## Hf13Mo3N16 (space group P3m1, no. 156)
DFT (r2SCAN) results
average volume per atom: 11.3 Å3/atom

## ordered ZrSe1.75S0.25 (space group P3m1, no. 156)
r²SCAN+rVV10 results
crystal density: 5.19 g/cm³
decomposition energy (negative if stable): 1 meV per atom
cohesive energy of the solid: 5.42 eV atom⁻¹

## (0001) Ni2Sn4Te surface (space group P-3m1, no. 164), spin polarisation off
DFT (r2SCAN) results
surface energy σ: 0.04 J/m²

## Ta4Co8Ga3Al (space group Pm-3m, no. 221)
DFT (r2SCAN) results
average volume per atom: 12.9 Å3/atom

## PbTi12Ge11O48 (space group Cmmm, no. 65)
DFT (r2SCAN) results
crystal density: 5.35 g/cm³
decomposition energy (negative if stable): 26 meV per atom

## PtTe (space group P63/mmc), compare: structure
PBEsol against the same structure relaxed again results
relative energy ΔE_PBEsol referenced to the lower-energy structure reported for the trial: 131 meV per atom

## BaGa2Si2Se8 (space group P422, no. 89)
r²SCAN+rVV10 results
crystal density: 4.27 g/cm³
decomposition energy (negative if stable): 44 meV per atom
cohesive energy of the solid: 3.92 eV atom⁻¹

## MnCu4Sn (space group F-43m, no. 216), face: (1 0 0)
r²SCAN, with faces that a learned potential relaxed and DFT didn't results
5 nm particle formation energy from slabs optimized with a machine learning potential rather than DFT: 0.119 eV atom⁻¹

## BiPtSe (space group P213, no. 198)
DFT (r2SCAN) results
bulk elastic modulus: 101 GPa

## BiSbO3 (space group P21/c, no. 14)
r²SCANh results
ΔHf: -1.30 eV atom⁻¹

## NbCoAl (space group Pnma)
DFT (r2SCAN) results
bulk elastic modulus: 131 GPa

## Na3BO3 (space group P63/m, no. 176)
GW (G0W0@r²SCAN) results
calculated bandgap energy: 6.07 eV

## BiW2O6 (space group C2/c, no. 15)
DFT (r2SCAN) results
elastic shear modulus: 86 GPa
Young modulus: 215 GPa

## (2 1 -1) TaMoB2 surface (space group P21/m, no. 11)
DFT (r2SCAN) results
remark: on (21−1), next to Ta
r2SCAN N2(g) dissociative chemisorption barrier: 0.28 eV

## RaTa2Se4 (space group Pbcm, no. 57)
r²SCAN+rVV10 results
net spin moment: 0.00 μB/atom

## MgCdBe2S4 (space group P21)
hybrid DFT (HSE06) results
calculated minimum direct band gap: 4.19 eV

## Ba2NiPtO6 (space group R-3m, no. 166)
r²SCAN+U results
remark: the magnetic order is undecided
largest atomic magnetic moment: 1.61 μ_B
net magnetization: 0.18 T
absolute DOS spin polarization at EF: 35 %
min(E_non-FM) − EFM: -20 meV per magnetic atom

## Mg2SbCl (space group I-42d, no. 122)
r²SCAN+rVV10 results
crystal density: 2.91 g/cm³
decomposition energy (negative if stable): 224 meV per atom
cohesive energy of the solid: 2.85 eV atom⁻¹

## Bi12TeO20 (space group I23)
DFT-PBEsol results
crystal density: 9.14 g/cm³
decomposition energy (negative if stable): 45 meV per atom

## Zr2NiN (space group Cmcm, no. 63), neutral N monovacancy (VN), at the N-rich extreme
DFT (r2SCAN) results
formation enthalpy: 3.72 eV

## (0001) KSb3O8 surface (space group P-3m1, no. 164), slab: large
the study of adsorption in HSE06 (starting from r²SCAN's structures) results
adsorption energy E_ads of OH calculated with the HSE06 hybrid functional: 2.52 eV

## KSc2HfTaN5 (space group R3m, no. 160)
r²SCAN+rVV10 results
ΔHf: -1.76 eV atom⁻¹

## 2H-NbSe2
r²SCAN+rVV10 results
bulk elastic modulus: 45 GPa
experiment: bulk modulus = 41 GPa

## ordered In0.5Ga0.5N (space group I-42d, no. 122)
DFT (r2SCAN) results
bulk elastic modulus: 166 GPa